Relaxed structures from a DFT study of Cd on Ga's site at the Ga core of the 30° Shockley partial in GaAs (F-43m)

They can include metastable forms and reference structures, such as a clean host or a free molecule. Learned potentials proposed many of the starting structures, and made any amorphous part.

The defect in the dipole's cell (As288CdGa287, charge -1), relaxed in r2SCAN:
576
Lattice="21.4436 -19.6645 0.9696 20.3312 19.6645 -0.8532 0 0 16.0337" pbc="T T T"
As 12.494 9.412 -0.368
Ga 28.722 10.224 -0.284
As 17.197 6.13 -0.185
As 24.152 6.12 -0.152
Ga 19.517 6.941 -0.151
Ga 26.459 6.934 -0.204
As 19.489 9.393 -0.164
As 26.426 9.387 -0.208
Ga 14.837 10.204 -0.226
Ga 21.805 10.206 -0.157
As 14.865 12.653 -0.199
As 21.914 2.85 -0.072
Ga 17.262 3.681 -0.119
Ga 24.22 3.667 -0.098
As 21.806 12.661 -0.122
Ga 17.189 13.487 -0.128
Ga 24.114 13.477 -0.149
As 24.139 15.932 -0.075
Ga 22.027 0.398 0.045
As 17.283 15.942 -0.028
Ga 19.599 16.775 -0.006
As 12.968 -0.455 0.143
Ga 15.213 0.415 0.052
Ga 26.841 -2.859 0.241
Ga 12.986 -2.916 0.289
As 31.654 -3.575 0.366
Ga 10.729 -6.304 0.473
Ga 31.63 -6.052 0.479
As 10.757 -3.895 0.478
As 8.392 -7.006 0.598
Ga 6.1 -2.901 0.722
Ga 34.035 -2.819 0.869
As 6.142 -0.426 0.862
Ga 3.903 0.443 0.969
As 41.229 -0.424 1.106
Ga 38.936 0.409 1.162
As 4.22 2.886 1.205
As 34.178 -0.364 1.286
Ga 6.58 3.69 1.267
As 6.637 6.147 1.367
Ga 34.488 3.764 1.524
As 34.522 6.204 1.547
Ga 8.982 6.936 1.553
Ga 11.331 10.262 1.611
As 11.427 2.81 1.681
As 32.192 2.995 1.678
As 13.689 6.132 1.718
Ga 29.907 7 1.678
As 29.889 9.439 1.699
As 9.583 -0.621 1.767
Ga 13.742 3.677 1.796
As 27.622 6.132 1.792
Ga 16.021 6.937 1.808
As 16.007 9.388 1.788
As 22.963 9.386 1.842
Ga 18.329 10.21 1.84
Ga 25.272 10.2 1.805
As 25.264 12.651 1.835
As 18.434 2.854 1.908
As 25.382 2.855 1.912
Ga 20.747 3.669 1.92
Ga 27.682 3.673 1.85
As 20.681 6.121 1.861
Ga 22.994 6.934 1.853
As 18.345 12.665 1.876
Ga 20.662 13.484 1.896
As 23.218 -0.42 2.048
As 30.048 -0.407 1.955
Ga 25.521 0.401 2.01
As 20.725 15.94 1.986
Ga 23.034 16.774 1.964
As 16.276 -0.415 2.113
Ga 11.766 0.399 2.077
Ga 18.576 0.407 2.067
As 18.733 -16.788 2.215
Ga 21.041 -15.957 2.18
As 21.035 -3.685 2.191
Ga 16.405 -2.867 2.216
Ga 23.347 -2.871 2.193
As 21.107 -13.501 2.253
Ga 16.497 -12.666 2.317
Ga 23.425 -12.683 2.262
As 16.501 -10.215 2.339
As 23.45 -10.226 2.289
Ga 18.809 -9.403 2.293
Ga 25.775 -9.411 2.329
As 18.786 -6.95 2.275
As 25.768 -6.955 2.302
Ga 21.098 -6.137 2.257
As 14.114 -3.703 2.308
As 28.052 -3.675 2.277
Ga 30.383 -2.824 2.297
Ga 14.154 -6.156 2.355
Ga 28.096 -6.131 2.369
Ga 9.557 -3.009 2.41
Ga 32.183 0.648 2.377
As 30.45 -10.254 2.478
Ga 11.875 -9.439 2.471
As 11.86 -6.996 2.499
As 32.796 -6.93 2.524
Ga 7.234 -6.202 2.617
As 7.253 -3.757 2.671
Ga 7.495 0.417 2.749
Ga 35.143 -6.149 2.752
As 35.197 -3.693 2.86
Ga 37.552 -2.892 2.941
As 2.835 -0.424 2.979
Ga 0.549 0.42 3.041
As 37.792 -0.436 3.153
Ga 35.504 0.359 3.256
As 7.796 2.83 3.259
As 35.616 2.855 3.47
Ga 10.169 3.59 3.606
As 10.164 6.074 3.591
Ga 33.375 6.996 3.57
As 12.496 9.406 3.645
Ga 31.085 3.844 3.692
As 31.048 6.262 3.684
Ga 12.494 6.934 3.696
Ga 28.735 10.224 3.723
As 14.926 2.853 3.844
As 28.841 2.858 3.844
As 17.195 6.113 3.825
Ga 26.466 6.945 3.802
As 19.495 9.388 3.844
As 26.432 9.397 3.799
Ga 14.831 10.217 3.774
As 14.85 12.677 3.802
As 21.917 2.853 3.934
Ga 17.256 3.664 3.894
Ga 24.221 3.669 3.91
As 24.159 6.123 3.856
Ga 19.515 6.934 3.859
Ga 21.811 10.206 3.851
As 21.822 12.662 3.885
Ga 17.181 13.487 3.881
Ga 24.133 13.485 3.858
As 24.192 15.945 3.932
Ga 22.06 0.403 4.042
Ga 28.917 0.375 3.98
As 17.241 15.943 3.978
Ga 19.566 16.773 3.998
As 19.765 -0.417 4.063
As 26.627 -0.423 4.057
Ga 15.056 0.411 4.087
As 22.185 -16.782 4.177
Ga 17.577 -15.966 4.236
Ga 24.512 -15.951 4.187
As 17.571 -3.689 4.217
As 24.528 -3.691 4.215
Ga 19.871 -2.868 4.183
Ga 26.851 -2.868 4.247
As 12.732 -0.435 4.199
As 17.638 -13.504 4.303
As 24.584 -13.496 4.269
Ga 19.947 -12.683 4.266
Ga 26.916 -12.682 4.331
As 19.964 -10.226 4.294
As 26.951 -10.221 4.348
Ga 22.281 -9.41 4.289
As 15.325 -6.961 4.344
As 22.264 -6.955 4.269
Ga 17.628 -6.14 4.281
Ga 24.586 -6.144 4.291
Ga 12.939 -2.883 4.301
As 13.046 -10.234 4.444
Ga 15.347 -9.41 4.355
As 29.301 -6.93 4.401
As 31.661 -3.581 4.386
Ga 29.287 -9.401 4.455
Ga 10.67 -6.14 4.49
Ga 31.636 -6.062 4.492
As 10.636 -3.661 4.503
As 8.383 -6.992 4.607
Ga 6.176 -2.902 4.724
As 6.418 -0.437 4.819
Ga 34.047 -2.851 4.854
Ga 4.09 0.417 4.941
Ga 32.256 0.646 4.862
As 41.152 -0.425 5.133
Ga 38.86 0.41 5.21
As 4.25 2.874 5.204
As 34.377 -0.435 5.291
Ga 6.596 3.68 5.261
As 6.647 6.14 5.364
Ga 34.511 3.748 5.493
As 32.226 2.973 5.642
As 34.532 6.193 5.55
Ga 8.987 6.934 5.555
Ga 11.331 10.26 5.621
As 11.384 2.786 5.712
As 13.677 6.112 5.732
Ga 29.903 7.003 5.714
As 29.888 9.442 5.718
Ga 13.722 3.651 5.814
Ga 27.673 3.678 5.831
As 27.616 6.136 5.801
Ga 16.014 6.925 5.809
As 16.006 9.377 5.78
Ga 18.328 10.204 5.843
Ga 25.269 10.195 5.815
As 30.241 -0.356 5.95
As 18.439 2.854 5.918
As 25.375 2.854 5.921
Ga 20.75 3.669 5.928
As 20.683 6.121 5.87
Ga 22.995 6.932 5.86
As 22.961 9.384 5.853
As 25.258 12.645 5.852
As 18.349 12.659 5.875
Ga 20.666 13.483 5.895
Ga 18.594 0.407 6.041
Ga 25.484 0.399 6.048
As 20.733 15.94 5.97
Ga 23.041 16.78 5.95
As 16.301 -0.42 6.061
As 23.191 -0.423 6.073
As 18.715 -16.788 6.227
Ga 21.029 -15.957 6.191
As 21.03 -3.687 6.2
Ga 16.407 -2.871 6.211
Ga 23.339 -2.874 6.195
As 21.1 -13.5 6.264
Ga 16.501 -12.668 6.323
Ga 23.419 -12.676 6.272
As 23.449 -10.22 6.297
Ga 18.809 -9.405 6.303
Ga 25.777 -9.405 6.34
As 18.784 -6.952 6.288
As 25.775 -6.947 6.31
Ga 14.159 -6.16 6.349
Ga 21.095 -6.14 6.267
As 14.116 -3.708 6.287
As 28.072 -3.659 6.28
Ga 30.409 -2.793 6.314
Ga 11.624 0.387 6.272
As 16.501 -10.217 6.351
Ga 11.873 -9.439 6.446
As 11.863 -6.999 6.44
Ga 28.106 -6.119 6.378
As 30.452 -10.256 6.486
As 32.791 -6.932 6.539
Ga 7.227 -6.213 6.637
Ga 9.524 -3.008 6.629
As 7.228 -3.773 6.719
Ga 35.136 -6.151 6.773
As 35.177 -3.693 6.862
As 2.872 -0.416 6.916
Ga 7.351 0.437 6.948
Ga 37.529 -2.883 6.962
Ga 0.578 0.42 6.996
As 37.701 -0.42 7.21
As 9.517 -0.614 7.257
As 7.757 2.855 7.288
Ga 35.397 0.434 7.362
As 35.597 2.898 7.489
Ga 10.147 3.606 7.629
As 10.154 6.082 7.602
Ga 33.369 6.998 7.571
Ga 31.089 3.721 7.684
As 31.068 6.178 7.681
Ga 12.488 6.935 7.705
As 12.494 9.404 7.652
Ga 28.721 10.226 7.732
As 28.814 2.879 7.842
As 17.197 6.131 7.834
Ga 26.458 6.934 7.813
As 26.426 9.387 7.809
Ga 14.838 10.195 7.769
As 14.87 12.641 7.788
Ga 29.007 0.431 7.924
As 21.913 2.849 7.946
As 14.947 2.854 7.852
Ga 17.262 3.682 7.9
Ga 24.22 3.667 7.921
As 24.151 6.12 7.867
Ga 19.517 6.941 7.867
As 19.489 9.393 7.855
Ga 21.805 10.207 7.861
As 21.806 12.661 7.896
Ga 17.191 13.486 7.878
Ga 24.114 13.477 7.868
As 24.14 15.932 7.944
As 26.698 -0.413 8.032
As 17.279 15.941 7.961
Ga 19.597 16.774 7.99
As 19.723 -0.417 8.081
Ga 15.213 0.416 8.07
Ga 22.026 0.397 8.062
As 22.193 -16.784 8.175
Ga 24.519 -15.955 8.184
As 17.557 -3.684 8.228
As 24.519 -3.687 8.213
Ga 19.862 -2.867 8.193
Ga 26.834 -2.864 8.233
As 12.968 -0.455 8.16
Ga 17.575 -15.964 8.254
As 17.635 -13.503 8.315
As 24.586 -13.5 8.268
Ga 19.945 -12.684 8.278
Ga 26.92 -12.693 8.332
As 19.965 -10.227 8.302
Ga 22.281 -9.41 8.298
As 22.266 -6.955 8.276
Ga 17.617 -6.138 8.29
Ga 24.586 -6.142 8.295
Ga 12.986 -2.915 8.307
As 13.025 -10.216 8.449
As 26.95 -10.23 8.354
Ga 15.335 -9.41 8.363
As 15.311 -6.957 8.354
As 29.295 -6.935 8.411
As 31.641 -3.582 8.405
Ga 29.284 -9.407 8.463
Ga 10.729 -6.303 8.491
Ga 31.628 -6.062 8.507
As 10.758 -3.894 8.497
As 8.392 -7.005 8.615
Ga 6.102 -2.9 8.741
Ga 34.025 -2.828 8.871
As 6.143 -0.425 8.879
Ga 3.903 0.442 8.986
As 41.223 -0.425 9.119
Ga 38.925 0.404 9.191
As 4.219 2.884 9.222
As 34.181 -0.382 9.334
Ga 6.579 3.688 9.284
As 6.635 6.144 9.384
Ga 34.486 3.753 9.526
As 34.522 6.197 9.555
Ga 8.98 6.932 9.569
Ga 11.328 10.265 9.627
As 11.427 2.811 9.699
As 32.191 2.983 9.699
As 13.689 6.132 9.736
Ga 29.907 7.001 9.688
As 29.89 9.44 9.712
As 9.584 -0.62 9.784
Ga 13.742 3.678 9.814
As 27.622 6.133 9.808
Ga 16.018 6.947 9.823
As 16 9.401 9.801
Ga 25.27 10.201 9.822
As 18.434 2.856 9.928
As 25.383 2.852 9.928
Ga 20.747 3.67 9.938
Ga 27.682 3.675 9.868
As 20.68 6.122 9.88
Ga 22.993 6.935 9.872
As 22.961 9.388 9.861
Ga 18.324 10.217 9.855
As 18.338 12.672 9.893
As 25.263 12.652 9.854
Ga 20.656 13.488 9.91
As 30.045 -0.421 9.977
Ga 25.523 0.398 10.027
As 20.712 15.944 9.996
Ga 23.025 16.774 9.978
As 16.277 -0.414 10.13
As 23.219 -0.421 10.064
Ga 11.766 0.4 10.094
Ga 18.576 0.408 10.086
As 18.73 -16.791 10.231
Ga 21.038 -15.961 10.195
As 21.036 -3.686 10.205
Ga 16.407 -2.866 10.234
Ga 23.348 -2.872 10.204
As 21.103 -13.504 10.27
Ga 16.495 -12.668 10.333
Ga 23.421 -12.687 10.278
As 23.443 -10.231 10.305
Ga 18.808 -9.404 10.309
Ga 25.767 -9.418 10.345
As 18.786 -6.951 10.291
As 25.755 -6.964 10.316
Ga 21.098 -6.138 10.272
As 14.116 -3.702 10.325
As 28 -3.689 10.271
Ga 30.313 -2.853 10.314
As 16.5 -10.217 10.354
Ga 14.155 -6.156 10.371
Ga 28.08 -6.143 10.383
Ga 9.557 -3.008 10.428
Ga 32.18 0.635 10.419
As 30.448 -10.26 10.496
Ga 11.875 -9.438 10.487
As 11.861 -6.995 10.516
As 32.798 -6.931 10.545
Ga 7.233 -6.201 10.634
Ga 35.159 -6.157 10.734
As 7.253 -3.756 10.69
As 35.232 -3.743 10.776
Ga 7.496 0.417 10.766
Ga 37.538 -2.91 10.931
As 2.834 -0.425 10.995
Ga 0.546 0.416 11.056
As 37.784 -0.447 11.173
Ga 35.509 0.388 11.313
As 7.796 2.83 11.277
As 35.626 2.882 11.475
Ga 10.169 3.592 11.623
As 10.164 6.075 11.608
Ga 33.378 6.995 11.582
Ga 31.081 3.857 11.702
As 31.048 6.272 11.694
Ga 12.492 6.939 11.713
As 12.494 9.411 11.66
Ga 28.736 10.224 11.738
As 17.191 6.123 11.842
Ga 26.466 6.946 11.818
As 26.432 9.398 11.816
Ga 14.826 10.234 11.792
As 14.84 12.692 11.819
As 14.926 2.855 11.862
As 28.843 2.86 11.859
Ga 17.254 3.671 11.911
Ga 24.223 3.668 11.927
As 24.16 6.123 11.872
Ga 19.512 6.94 11.876
As 19.489 9.394 11.861
Ga 21.806 10.21 11.869
As 21.815 12.667 11.902
Ga 17.171 13.498 11.899
Ga 24.128 13.486 11.875
As 24.184 15.946 11.949
Ga 28.924 0.376 12.002
As 21.919 2.852 11.951
As 17.224 15.953 11.993
Ga 19.551 16.772 12.013
As 19.767 -0.418 12.08
As 26.632 -0.424 12.074
Ga 15.057 0.412 12.104
Ga 22.062 0.401 12.059
As 22.181 -16.786 12.193
Ga 24.507 -15.956 12.203
As 17.575 -3.688 12.235
As 24.518 -3.692 12.232
Ga 19.876 -2.869 12.201
As 12.732 -0.434 12.216
Ga 17.582 -15.951 12.252
As 17.642 -13.494 12.32
As 24.577 -13.503 12.286
Ga 19.95 -12.678 12.283
Ga 26.908 -12.693 12.347
As 19.964 -10.222 12.31
Ga 22.28 -9.409 12.306
As 22.262 -6.955 12.286
Ga 17.63 -6.14 12.297
Ga 24.582 -6.145 12.308
Ga 12.94 -2.883 12.318
Ga 26.837 -2.871 12.262
As 26.936 -10.236 12.365
Ga 15.348 -9.408 12.371
As 15.327 -6.96 12.36
As 29.268 -6.965 12.415
As 31.506 -3.633 12.351
As 13.048 -10.234 12.458
Ga 29.267 -9.424 12.471
Ga 10.67 -6.14 12.507
Ga 31.582 -6.076 12.492
As 10.638 -3.66 12.52
As 8.384 -6.992 12.623
Ga 6.17 -2.901 12.741
As 6.418 -0.438 12.836
Cd 33.962 -2.852 12.862
Ga 32.282 0.681 12.904
Ga 4.091 0.416 12.958
As 41.154 -0.426 13.151
Ga 38.86 0.404 13.229
As 4.249 2.874 13.221
Ga 6.596 3.679 13.278
As 34.401 -0.325 13.354
As 6.647 6.14 13.381
Ga 34.514 3.756 13.508
As 34.534 6.201 13.566
Ga 8.987 6.935 13.572
Ga 11.329 10.278 13.632
As 11.384 2.787 13.729
As 32.218 3.01 13.657
As 13.677 6.115 13.748
Ga 29.904 7.006 13.729
As 29.889 9.444 13.734
Ga 13.722 3.654 13.831
Ga 27.675 3.68 13.846
As 27.618 6.137 13.817
Ga 16.01 6.938 13.829
As 15.997 9.393 13.805
Ga 25.269 10.196 13.832
As 18.439 2.856 13.932
As 25.377 2.853 13.937
Ga 20.751 3.67 13.944
As 20.682 6.122 13.885
Ga 22.995 6.933 13.875
As 22.96 9.386 13.868
Ga 18.323 10.211 13.862
As 25.257 12.646 13.867
As 18.341 12.666 13.894
Ga 20.659 13.487 13.915
As 30.254 -0.352 13.965
As 20.718 15.944 13.992
Ga 23.031 16.78 13.968
As 16.302 -0.42 14.077
As 23.193 -0.423 14.091
Ga 18.594 0.407 14.057
Ga 25.487 0.398 14.064
As 18.712 -16.788 14.243
Ga 21.025 -15.958 14.208
As 21.034 -3.686 14.221
Ga 16.409 -2.871 14.227
Ga 23.345 -2.873 14.218
As 21.099 -13.5 14.281
Ga 16.502 -12.66 14.339
Ga 23.417 -12.678 14.289
As 23.445 -10.222 14.315
Ga 18.81 -9.401 14.321
As 25.767 -6.951 14.329
As 18.785 -6.949 14.306
Ga 21.097 -6.138 14.285
As 14.118 -3.707 14.304
As 28.037 -3.66 14.312
Ga 30.364 -2.801 14.298
Ga 11.624 0.387 14.289
As 16.503 -10.211 14.368
Ga 25.771 -9.408 14.358
Ga 14.161 -6.16 14.365
Ga 28.096 -6.122 14.392
As 30.452 -10.256 14.501
Ga 11.876 -9.441 14.462
As 11.864 -7 14.456
As 32.792 -6.912 14.543
Ga 9.523 -3.007 14.644
Ga 7.227 -6.214 14.653
As 7.226 -3.773 14.734
Ga 35.148 -6.127 14.813
As 2.873 -0.417 14.934
As 35.235 -3.701 14.97
Ga 37.535 -2.888 15.011
Ga 0.581 0.419 15.013
Ga 7.351 0.437 14.966
As 37.704 -0.415 15.234
As 9.517 -0.614 15.274
As 7.758 2.855 15.305
Ga 35.42 0.506 15.369
As 35.61 2.949 15.523
Ga 10.148 3.607 15.646
As 10.154 6.084 15.619
Ga 33.371 6.999 15.589
Ga 31.084 3.738 15.699
As 31.067 6.19 15.702
Ga 12.488 6.941 15.72
Ga 29.009 0.43 15.925
As 14.947 2.853 15.868
As 28.815 2.88 15.858
As 19.724 -0.417 16.097
As 26.7 -0.409 16.053
As 22.192 -16.783 16.192
Ga 24.519 -15.954 16.2
As 17.557 -3.684 16.246
As 24.525 -3.685 16.244
Ga 19.862 -2.867 16.211
Ga 17.589 -15.943 16.272
As 17.643 -13.487 16.331
As 24.587 -13.499 16.285
Ga 19.951 -12.675 16.295
Ga 26.921 -12.692 16.349
As 19.969 -10.22 16.32
Ga 22.283 -9.406 16.317
As 22.268 -6.952 16.296
Ga 17.617 -6.137 16.308
Ga 24.588 -6.139 16.317
As 26.951 -10.228 16.371
Ga 15.336 -9.408 16.381
As 15.311 -6.956 16.372
As 29.297 -6.931 16.425
As 13.027 -10.215 16.468
Ga 29.285 -9.403 16.477
